According to HSE, Zr2W (space group #12) (using the Ti2W cell parameters) has a theoretical band gap of 0.0 eV.